Simulation summary

Compound & Space group & Case & Method & Remark & Result & measured \\
\hline
rhombohedral Ge$_{2}$Se$_{3}$ & R-3m & - & r2SCAN & - & K$_{0}$ 28 GPa & - \\
tetragonal lithium hexafluoroplatinate(IV) & P4$_{2}$/mnm & - & r2SCAN+rVV10 & - & K$_{0}$ 61 GPa & - \\
hexagonal SrPb$_{3}$O$_{4}$ & P-62c & (30-31) facet & r2SCAN & perhaps lowered by a distortion & surface energy γ 0.41 J/m2 & - \\
orthorhombic Dy$_{6}$Ni$_{2}$Sn & Immm & - & r2SCAN+rVV10 & - & G 26 GPa; Young's modulus 68 GPa & - \\
trigonal Mg$_{2}$In$_{2}$Te$_{5}$ & P-3m1 & - & HSE06 & - & calculated E$_{gap}$ 1.12 eV & - \\
monoclinic La$_{8}$Ga$_{2}$Ti$_{2}$O$_{19}$ & Pm & - & r2SCAN & - & formation energy from the elements -3.40 eV per atom & - \\
ramsdellite TiO2 & Pnma & (101) surface & r2SCAN & - & surface energy γ 0.66 J/m2 & TiO2 (rutile, P42/mnm): mean surface energy 2.2 J/m² (surface enthalpy) \\
ZnSnSbAs & Cc & - & the study of doping limits (r2SCAN+rVV10, against HSE06's band edges) & - & upper limit of the Fermi level under n-type doping, measured down from the CBM -0.08 eV; p-type pinning energy relative to the VBM -0.40 eV; lower of the two doping limits, each measured into the gap from its band edge -0.40 eV & - \\
orthorhombic TiSnO$_{4}$ & Pmn2$_{1}$ & - & r2SCAN & - & magnetic moment per atom 0.00 Bohr magnetons per atom & - \\
beta-K2SO4-type dirubidium molybdate & - & (0 0 1) facet & r2SCAN+rVV10 & - & VBM depth below vacuum 5.84 eV & - \\
rhombohedral SrCaHf$_{7}$O$_{16}$ & R3 & (11-23) facet & r2SCAN & - & surface energy γ 1.06 J/m2 & - \\
monoclinic Nd$_{2}$MnGaO$_{6}$ & P2$_{1}$/c & (1 0 -1) facet & r2SCAN & - & surface energy γ 1.34 J/m2 & - \\
Sc3VO6 & R-3 & - & r2SCAN+U & - & mass density 4.07 g cm⁻³; E$_{compound}$ − E$_{competing}$ phases 3 meV atom⁻¹ & - \\
Heusler Ru$_{2}$MnSi & Fm-3m & - & r2SCAN & - & average volume per atom 12.7 A^3/atom & - \\
magnesium aluminium oxide spinel & Fd-3m & atoms: as cut & G₀W₀@r2SCAN & - & bandgap calculated with G0W0 8.83 eV & - \\
monoclinic AgHg$_{2}$InSe$_{4}$ & Cm & - & HSE06 & - & calculated E$_{g}$ (direct) 0.23 eV; calculated energy gap including spin-orbit interaction 0.20 eV & - \\
SiO2 & Cm & Ga on Si's site & r2SCAN, against HSE06's band edges & - & acceptor ionization energy 3.03 eV; depth of the deepest CTL from the closest band edge 3.03 eV; peak emission energy E$_{em}$ of the defect 2.85 eV; classical energy barrier to non-radiative capture at the defect 1.32 eV & - \\
tetragonal Ni$_{6}$SnSi & P4/mmm & - & r2SCAN & the magnetic order is undecided & highest magnetic moment on any atom 0.13 μB; magnetization 0.04 T; magnitude of the spin polarization at the Fermi level 56 %; energy of the lowest non-ferromagnetic order relative to the ferromagnetic state 3 meV per magnetic atom & - \\
tetragonal Pr$_{4}$SbTe$_{3}$ & I4/mmm & (1 0 0) facet & RPBE & - & E$_{ads}$(N) from RPBE 0.52 eV & - \\
triclinic Ca$_{16}$Mg$_{7}$ReBi$_{16}$ & P1 & - & r2SCAN+rVV10 & - & highest magnetic moment on any atom 2.73 μB; magnetization 0.00 T; energy of the lowest non-ferromagnetic order relative to the ferromagnetic state -10 meV per magnetic atom & - \\
cubic double perovskite Ba$_{2}$CaMoO$_{6}$ & - & - & r2SCAN & - & G 68 GPa; Young's modulus 173 GPa & - \\
Cu2HgIn2S5 & Cm & - & HSE06 & - & calculated E$_{g}$ (direct) 0.80 eV; mass density 5.32 g cm⁻³; E$_{compound}$ − E$_{competing}$ phases 10 meV atom⁻¹ & - \\
chalcopyrite silver gallium ditelluride & - & - & HSE06 & - & magnetic moment per atom 0.00 Bohr magnetons per atom & - \\
rhombohedral Mg$_{2}$GaSbO$_{6}$ & R3 & - & r2SCAN & - & average volume per atom 10.4 A^3/atom & - \\
monoclinic GaMoO$_{3}$ & C2/c & - & r2SCAN+U & - & formation energy from the elements -1.97 eV per atom & - \\
monoclinic barium pentatitanate & P2$_{1}$/c & Cu interstitial defect & r2SCAN, against HSE06's band edges & - & depth of the deepest CTL from the closest band edge 1.44 eV & - \\
orthorhombic Dy$_{2}$Ni$_{2}$Cu & Immm & (0 1 3) facet, NSP calculation & r2SCAN & - & surface energy γ 1.36 J/m2 & - \\
orthorhombic Y$_{3}$Cu$_{4}$Sn$_{4}$ & Immm & - & r2SCAN+rVV10 & - & formation energy from the elements -0.59 eV per atom & - \\
tetragonal Ba$_{3}$Hf$_{2}$O$_{7}$ & I4/mmm & - & r2SCAN (on a learned potential's structures, which DFT didn't relax again where its forces were small, with any size correction from that potential's own relaxations) & - & lowest energy barrier for long-range migration of interstitial H 0.582 eV & - \\
Cd2Pb2Sb3 & C2/m & - & r2SCAN+rVV10 & - & average volume per atom 29.9 A^3/atom & - \\
Mn5SiB2 & I4/mcm & (001) surface, slab: large & RPBE & - & E$_{ads}$(H) from RPBE -0.42 eV; E$_{ads}$(S) from RPBE -2.39 eV; RPBE adsorption energy difference E$_{ads}$(H) − E$_{ads}$(S) 1.96 eV & - \\
tetragonal Sr$_{2}$BeN$_{2}$ & I4/mmm & - & the study of doping limits (r2SCAN, against HSE06's band edges) & - & upper limit of the Fermi level under n-type doping, measured down from the CBM -0.83 eV; p-type pinning energy relative to the VBM -0.13 eV; larger of the doping-limit offsets E$_{C}$ − E$_{lim}$(n) and E$_{lim}$(p) − E$_{V}$ -0.13 eV & - \\